Computed values

Calculations on an O atom (bonded to 2 In and 2 Ga; 2.71 Å from the defect) at an O vacancy holding two H (charge 0; as two H on metals; the missing O was bonded to 2 In, 1 Ga and 1 Zn; nearest metals Zn at 1.7 Å, Ga at 2.0 Å, In at 2.8 Å, In at 2.8 Å and In at 3.2 Å) in amorphous In-Ga-Zn oxide (In:Ga:Zn = 3:2:1) with LAK on r2SCAN geometries (remark: such values missed their lab check; a learned potential made the glass; includes a lasting rearrangement of the glass) yield a quadrupole coupling C_Q of ¹⁷O of 3.72 MHz. With r²SCAN, we obtain for an O atom (bonded to 2 Ga and 1 Zn; 3.36 Å from the defect) at an O vacancy (charge 0; the missing O was bonded to 1 Ga and 3 Zn; nearest metals Zn at 1.4 Å, Zn at 1.8 Å, Zn at 2.1 Å, Ga at 2.2 Å and Ga at 3.5 Å) in amorphous Ga-Zn mixed oxide with a molar Ga-to-Zn ratio of 1:1 (remark: such values missed their lab check; a learned potential made the glass; the sign means little, as η is near 1) a quadrupole coupling C_Q of ¹⁷O of 4.62 MHz and a field-gradient asymmetry η of 0.92. With r²SCAN, we obtain for an O atom (bonded to 2 Ga and 1 Zn; 3.15 Å from the defect) at interstitial H (charge -1; as a hydroxyl; nearest metals Ga at 2.3 Å, Ga at 2.3 Å, Zn at 3.0 Å, Ga at 3.0 Å and Ga at 3.1 Å) in amorphous Ga-Zn mixed oxide with a molar Ga-to-Zn ratio of 5:1 (remark: such values missed their lab check; a learned potential made the glass; the structure isn't a minimum in HSE06; metals trap two of the electrons) a quadrupole coupling C_Q of ¹⁷O of 5.08 MHz and a field-gradient asymmetry η of 0.49. Calculations on an O atom (bonded to 1 Ga and 2 Zn; 3.92 Å from the defect) at interstitial H (charge -1; as H on metal; nearest metals Zn at 1.5 Å, Zn at 2.0 Å, Zn at 2.7 Å, Zn at 2.8 Å and Zn at 3.0 Å) in amorphous Ga-Zn mixed oxide with a molar Ga-to-Zn ratio of 1:5 with LAK on r2SCAN geometries (remark: such values missed their lab check; a learned potential made the glass; usually not the lowest form at this charge) yield a quadrupole coupling C_Q of ¹⁷O of 3.75 MHz. With HSE06 on r2SCAN geometries, we obtain for an O atom (neighbours Ga at 1.95 Å (which has 4 O), In at 2.15 Å (5 O), In at 2.17 Å (6 O), Zn at 2.28 Å (4 O); 2.02 Å from the defect) at an O vacancy holding one H (charge -1; as H on metal; the missing O was bonded to 1 In and 2 Zn; nearest metals Zn at 1.8 Å, Zn at 2.0 Å, In at 2.1 Å, In at 3.3 Å and Ga at 3.4 Å) in amorphous In-Ga-Zn-O (In:Ga:Zn = 3:1:2) (remark: such values missed their lab check; a learned potential made the glass; it may ionize in a larger cell; metals trap two of the electrons, and in HSE06 such forms are almost never as stable as charge +1) a quadrupole coupling C_Q of ¹⁷O of 2.68 MHz and a field-gradient asymmetry η of 0.66. With r²SCAN, we obtain for an O atom (bonded to 4 In; 3.55 Å from the defect) at two interstitial H from a split H2 (charge 0; as one H on metal and a hydroxyl; the metals nearest to either H are In at 1.9 Å, In at 2.0 Å, In at 2.5 Å, In at 2.6 Å and In at 2.7 Å) in amorphous In-Ga-Zn oxide (In:Ga:Zn = 10:1:1) (remark: such values missed their lab check; a learned potential made the glass) a quadrupole coupling C_Q of ¹⁷O of 1.79 MHz and a field-gradient asymmetry η of 0.26. Calculations on an O atom (bonded to 2 In and 1 Ga; 2.69 Å from the defect) at interstitial H (charge -1; as a hydroxyl; nearest metals Ga at 2.4 Å, Ga at 2.5 Å, In at 2.6 Å, Ga at 2.7 Å and In at 2.9 Å) in amorphous In-Ga-Zn oxide (In:Ga:Zn = 2:3:1) with LAK on r2SCAN geometries (remark: such values missed their lab check; a learned potential made the glass; it may ionize in a larger cell; metals trap two of the electrons, and in HSE06 such forms are almost never as stable as charge +1) yield a quadrupole coupling C_Q of ¹⁷O of 4.99 MHz. With HSE06 on r2SCAN geometries, we obtain for an O atom (bonded to 1 In, 1 Ga and 1 Zn; 2.55 Å from the defect) at interstitial H (charge -1; as a hydroxyl; nearest metals Zn at 2.4 Å, Zn at 2.4 Å, Zn at 2.4 Å, Ga at 2.6 Å and In at 2.7 Å) in amorphous In-Ga-Zn oxide (In:Ga:Zn = 1:3:2) (remark: such values missed their lab check; a learned potential made the glass; metals trap two of the electrons, and in HSE06 such forms are almost never as stable as charge +1; includes a lasting rearrangement of the glass) a quadrupole coupling C_Q of ¹⁷O of 5.56 MHz. With r²SCAN, we obtain for an O atom (bonded to 2 In and 2 Ga; to 1 In and 2 Ga without the defect; 3.98 Å from the defect) at an O vacancy with two H 3.5 and 4.1 Å away (charge 0; as two H on metals; the missing O was bonded to 1 In and 2 Ga; the metals nearest to the vacant site are Ga at 2.0 Å, In at 2.0 Å, Ga at 2.3 Å, In at 3.0 Å and In at 3.5 Å) in amorphous In-Ga mixed oxide with a molar In-to-Ga ratio of 1:2 (remark: such values missed their lab check; a learned potential made the glass) a quadrupole coupling C_Q of ¹⁷O of 3.19 MHz and a field-gradient asymmetry η of 0.46. With HSE06 on r2SCAN geometries, we obtain for an O atom (bonded to 2 In and 1 Zn; to 2 In and 2 Zn without the defect; 1.55 Å from the defect) at an O vacancy holding two H (charge +2; as one H on metal and a hydroxyl; the missing O was bonded to 2 In and 1 Zn; nearest metals Zn at 1.9 Å, In at 2.3 Å, In at 2.5 Å, Zn at 2.7 Å and In at 3.4 Å) in amorphous In-Zn mixed oxide with a molar In-to-Zn ratio of 5:1 (remark: such values missed their lab check; a learned potential made the glass) a quadrupole coupling C_Q of ¹⁷O of -4.16 MHz. With r²SCAN, we obtain for an O atom (bonded to 2 In and 1 Zn; 2.59 Å from the defect) at interstitial H (charge +1; as a hydroxyl; nearest metals Zn at 2.4 Å, In at 2.8 Å, In at 2.8 Å, In at 2.9 Å and In at 3.2 Å) in amorphous In-Zn oxide (In:Zn = 2:1) (remark: such values missed their lab check; a learned potential made the glass) a quadrupole coupling C_Q of ¹⁷O of 2.80 MHz and a field-gradient asymmetry η of 0.83. Calculations on an O atom (bonded to 3 In and 1 Ga; to 3 In without the defect; 3.83 Å from the defect) at interstitial H (charge -1; as a hydroxyl; nearest metals In at 2.5 Å, In at 2.7 Å, In at 2.8 Å, In at 3.2 Å and In at 3.3 Å) in amorphous In-Ga-Zn oxide (In:Ga:Zn = 4:1:1) with r²SCAN (remark: such values missed their lab check; a learned potential made the glass; metals trap two of the electrons, and in HSE06 such forms are almost never as stable as charge +1; includes a lasting rearrangement of the glass) yield a quadrupole coupling C_Q of ¹⁷O of 2.86 MHz and a field-gradient asymmetry η of 0.54. With r²SCAN, we obtain for an O atom (bonded to 1 In and 3 Ga; 2.97 Å from the defect) at an O vacancy holding one H (charge -1; as H on metal; the missing O was bonded to 3 Ga; nearest metals Ga at 1.8 Å, Ga at 1.8 Å, Ga at 2.6 Å, Ga at 3.4 Å and Ga at 3.5 Å) in amorphous In-Ga oxide (In:Ga = 1:5) (remark: such values missed their lab check; a learned potential made the glass; metals trap two of the electrons, and in HSE06 such forms are almost never as stable as charge +1; includes a lasting rearrangement of the glass) a quadrupole coupling C_Q of ¹⁷O of 3.32 MHz and a field-gradient asymmetry η of 0.34. With HSE06 on r2SCAN geometries, we obtain for an O atom (bonded to 3 Ga at 1.83 to 1.94 Å) in amorphous Ga<sub>2</sub>O<sub>3</sub> (quenched sample no. 6, free of defects) (remark: such values missed their lab check; a learned potential made the glass) a quadrupole coupling C_Q of ¹⁷O of 5.84 MHz. With HSE06 on r2SCAN geometries, we obtain for an O atom (bonded to 3 In and 1 Zn; to 3 In and 1 Ga without the defect; 2.68 Å from the defect) at an O vacancy holding two H (charge 0; as two H on metals; the missing O was bonded to 1 In, 2 Ga and 1 Zn; nearest metals Ga at 1.7 Å, Zn at 1.8 Å, In at 2.2 Å, Ga at 3.1 Å and In at 3.7 Å) in amorphous In-Ga-Zn-O (In:Ga:Zn = 2:1:1) (remark: such values missed their lab check; a learned potential made the glass) a quadrupole coupling C_Q of ¹⁷O of 2.48 MHz. Calculations on an O atom (bonded to 1 In, 1 Ga and 1 Zn; to 1 In, 1 Ga and 2 Zn without the defect; 3.19 Å from the defect) at an O vacancy with one H 3.0 Å away (charge -1; as H on metal; the missing O was bonded to 1 In and 2 Zn; the metals nearest to the vacant site are In at 1.5 Å, Zn at 1.7 Å, Zn at 2.6 Å, Ga at 3.1 Å and Zn at 3.1 Å) in amorphous In-Ga-Zn-O (In:Ga:Zn = 1:1:4) with HSE06 on r2SCAN geometries (remark: such values missed their lab check; a learned potential made the glass; metals trap two of the electrons, and in HSE06 such forms are almost never as stable as charge +1) yield a quadrupole coupling C_Q of ¹⁷O of 3.72 MHz. With r²SCAN, we obtain for an O atom (bonded to 1 In and 3 Zn; to 4 Zn without the defect; 2.52 Å from the defect) at interstitial H (charge -1; as H on metal; nearest metals Zn at 1.7 Å, Zn at 1.7 Å, Zn at 1.9 Å, Zn at 3.1 Å and Zn at 3.2 Å) in amorphous In-Zn mixed oxide with a molar In-to-Zn ratio of 1:5 (remark: such values missed their lab check; a learned potential made the glass; usually not the lowest form at this charge; the sign means little, as η is near 1) a quadrupole coupling C_Q of ¹⁷O of -3.56 MHz and a field-gradient asymmetry η of 0.93. With r²SCAN, we obtain for an O atom (bonded to 3 Ga; 3.81 Å from the defect) at interstitial H (charge +1; as a hydroxyl; nearest metals Zn at 2.4 Å, Ga at 2.5 Å, Ga at 2.5 Å, In at 2.7 Å and In at 2.8 Å) in amorphous In-Ga-Zn-O (In:Ga:Zn = 1:4:1) (remark: such values missed their lab check; a learned potential made the glass) a quadrupole coupling C_Q of ¹⁷O of -4.17 MHz and a field-gradient asymmetry η of 0.49. Calculations on an O atom (bonded to 4 In and 1 Ga; 2.94 Å from the defect) at interstitial H (charge -1; as H on metal; nearest metals Ga at 1.6 Å, In at 2.1 Å, In at 2.6 Å, In at 3.2 Å and In at 3.5 Å) in amorphous In-Ga oxide (In:Ga = 2:1) with LAK on r2SCAN geometries (remark: such values missed their lab check; a learned potential made the glass; usually not the lowest form at this charge; the sign means little, as η is near 1) yield a quadrupole coupling C_Q of ¹⁷O of -2.39 MHz. With LAK on r2SCAN geometries, we obtain for an O atom (bonded to 2 Ga and 1 Zn; 3.27 Å from the defect) at interstitial H (charge +1; as a hydroxyl; nearest metals Zn at 2.4 Å, Zn at 2.4 Å, Zn at 2.6 Å, Ga at 2.8 Å and Zn at 2.8 Å) in amorphous In-Ga-Zn oxide (In:Ga:Zn = 1:3:6) (remark: such values missed their lab check; a learned potential made the glass; includes a lasting rearrangement of the glass) a quadrupole coupling C_Q of ¹⁷O of 4.41 MHz. Calculations on an O atom (bonded to 3 Ga; 3.03 Å from the defect) at an O vacancy (charge 0; the missing O was bonded to 2 Ga and 1 Zn; nearest metals Zn at 1.5 Å, Ga at 1.9 Å, Ga at 2.4 Å, Zn at 3.2 Å and Zn at 3.4 Å) in amorphous Ga-Zn oxide (Ga:Zn = 1:2) with r²SCAN (remark: such values missed their lab check; a learned potential made the glass) yield a quadrupole coupling C_Q of ¹⁷O of 5.10 MHz and a field-gradient asymmetry η of 0.35. With r²SCAN, we obtain for an O atom (bonded to 2 Ga and 1 Zn at 1.84 to 2.03 Å) in amorphous Ga-Zn mixed oxide with a molar Ga-to-Zn ratio of 2:1 (quenched sample no. 8, free of defects) (remark: such values missed their lab check; a learned potential made the glass) a quadrupole coupling C_Q of ¹⁷O of 5.42 MHz and a field-gradient asymmetry η of 0.75. Calculations on an O atom (bonded to 3 In and 1 Zn at 1.89 to 2.36 Å) in amorphous In-Zn oxide (In:Zn = 1:2) (defect-free, quenched sample 5) with HSE06 on r2SCAN geometries (remark: such values missed their lab check; a learned potential made the glass) yield a quadrupole coupling C_Q of ¹⁷O of 1.32 MHz. With r²SCAN, we obtain for an O atom (bonded to 3 In and 1 Zn; 3.22 Å from the defect) at an O vacancy holding one H (charge -1; as H on metal; the missing O was bonded to 2 In and 2 Zn; nearest metals Zn at 1.8 Å, In at 1.9 Å, In at 1.9 Å, Zn at 2.5 Å and Zn at 3.1 Å) in amorphous In-Ga-Zn-O (In:Ga:Zn = 5:1:6) (remark: such values missed their lab check; a learned potential made the glass; the structure isn't a minimum in HSE06; metals trap two of the electrons, and in HSE06 such forms are almost never as stable as charge +1) a quadrupole coupling C_Q of ¹⁷O of 2.41 MHz and a field-gradient asymmetry η of 0.60. Calculations on an O atom (bonded to 1 In and 3 Zn at 1.92 to 2.32 Å) in amorphous In-Ga-Zn-O (In:Ga:Zn = 5:1:3) (quenched sample no. 5, free of defects) with r²SCAN (remark: such values missed their lab check; a learned potential made the glass) yield a quadrupole coupling C_Q of ¹⁷O of -0.55 MHz and a field-gradient asymmetry η of 0.80. With LAK on r2SCAN geometries, we obtain for an O atom (bonded to 4 Zn; 2.96 Å from the defect) at interstitial H (charge -1; as H on metal; nearest metals Zn at 1.7 Å, Zn at 1.8 Å, Zn at 1.9 Å, Ga at 3.5 Å and In at 3.5 Å) in amorphous In-Ga-Zn-O (In:Ga:Zn = 2:1:3) (remark: such values missed their lab check; a learned potential made the glass; usually not the lowest form at this charge; includes a lasting rearrangement of the glass; the sign means little, as η is near 1) a quadrupole coupling C_Q of ¹⁷O of 1.88 MHz. Calculations on an O atom (bonded to 2 In and 2 Zn; 3.78 Å from the defect) at interstitial H (charge -1; as a hydroxyl; nearest metals In at 2.5 Å, In at 2.7 Å, In at 2.8 Å, In at 2.8 Å and In at 3.1 Å) in amorphous In-Zn mixed oxide with a molar In-to-Zn ratio of 1:1 with LAK on r2SCAN geometries (remark: such values missed their lab check; a learned potential made the glass; it may ionize in a larger cell; metals trap two of the electrons, and in HSE06 such forms are almost never as stable as charge +1) yield a quadrupole coupling C_Q of ¹⁷O of 1.87 MHz. Calculations on an O atom (bonded to 4 In; to 3 In without the defect; 3.54 Å from the defect) at an O vacancy with one H 3.6 Å away (charge -1; as H on metal; the missing O was bonded to 3 In and 1 Ga; the metals nearest to the vacant site are Ga at 1.3 Å, In at 1.7 Å, In at 2.6 Å, In at 2.6 Å and In at 3.7 Å) in amorphous In-Ga oxide (In:Ga = 3:1) with LAK on r2SCAN geometries (remark: such values missed their lab check; a learned potential made the glass; metals trap two of the electrons, and in HSE06 such forms are almost never as stable as charge +1) yield a quadrupole coupling C_Q of ¹⁷O of -2.48 MHz. Calculations on an O atom (bonded to 1 In and 3 Zn; 3.05 Å from the defect) at an O vacancy (charge +2; the missing O was bonded to 1 In and 3 Zn; nearest metals Zn at 2.4 Å, In at 2.4 Å, Zn at 2.5 Å, Zn at 2.7 Å and Zn at 2.9 Å) in amorphous In-Zn mixed oxide with a molar In-to-Zn ratio of 1:3 with LAK on r2SCAN geometries (remark: such values missed their lab check; a learned potential made the glass) yield a quadrupole coupling C_Q of ¹⁷O of 3.04 MHz. Calculations on an O atom (bonded to 1 In, 1 Ga and 2 Zn; 2.57 Å from the defect) at an O vacancy holding two H (charge +2; as one H on metal and a hydroxyl; the missing O was bonded to 2 In and 1 Ga; nearest metals Ga at 1.7 Å, In at 2.3 Å, In at 2.9 Å, In at 3.3 Å and Zn at 3.4 Å) in amorphous In-Ga-Zn-O (In:Ga:Zn = 3:1:1) with LAK on r2SCAN geometries (remark: such values missed their lab check; a learned potential made the glass; includes a lasting rearrangement of the glass; the sign means little, as η is near 1) yield a quadrupole coupling C_Q of ¹⁷O of -2.45 MHz.